Simulation summary

r²SCAN gives the (10-17) face of CoSi2Y in R-3m, No. 166 (NSP calculation) a workfunction of 3.8 eV.
r2SCAN+DMFT at 600 K with a fixed double counting gives Ni4Pd4Te in I4/mmm, No. 139 (double counting: fixed, bands: r2scan, kelvin: 600) a percentage of magnetic-ion-derived states at the poorer edge of the DMFT gap E_g, reported as 0 if E_g is zero or set by a wide band of 0.00 %.
r²SCAN gives Fe7Mo2Ta4 in R-3m, No. 166 a formation energy of -0.1 eV/atom.
r²SCAN gives Fe2Mo3 in P4/m, No. 83 a calculated density of 9.27 g cm⁻³, an E_compound − E_competing phases of 373 meV/atom, a cohesion energy of 4.87 eV/atom and a N(E_F) of 0.71 per eV per atom.